Simulation summary

When trigonal CaZrSO6 [P312] is calculated with HSE06 (remark: doubtful), the hole eff. mass (directional harmonic avg.) is 3.585 m₀.

We ran r2SCAN+D4 on triclinic C16H2Br2F10N4 [P-1] (P = 2 GPa) and found that its hole eff. mass (directional harmonic avg.) is 2.100 m₀.

When tetragonal CsNa2VO4 [I-42m] is calculated with WC (remark: doubtful), the hole eff. mass (directional harmonic avg.) is 2.111 m₀.

When vacancy-ordered double perovskite Rb2SeBr6 (under uniaxial strain of +2.4% in the [111] direction, other dimensions fixed) is calculated with r2SCAN (remark: doubtful), the hole eff. mass (directional harmonic avg.) is 1.173 m₀.